A neutral magnesium monovacancy (next to 5 Al, 5 Mg and 2 Sr) in SrMg<sub>7</sub>Al<sub>5</sub> (space group Cm, monoclinic) (26-atom cell, chemical potentials of the pure elements) was studied in PET-MAD-S 1.6 (machine-learned potential), where its E<sub>f</sub> equals 0.9 eV.
Within DFT-r2SCAN, the (100) surface of Hf6MoAl (space group I4/mmm) (4.5 Å film) is found to have an E<sub>vac</sub> − E<sub>F</sub> of 4.1 eV.
Within DFT-r2SCAN, a neutral Sn vacancy (next to 1 Ge and 3 Sn) in Sn5SiGe6 (space group P1) (24-atom cell) is found to have an electronic DOS in a window of about ±0.4 eV centered on the Fermi energy of 0.245 states/eV per atom.
Within r²SCAN+rVV10, Pt<sub>8</sub>Ag (10-10) (space group P-31m, trigonal) (film 8.3 angstroms in thickness) is found to have an electronic DOS in a window of about ±0.2 eV centered on the Fermi energy of 1.619 states/eV per atom.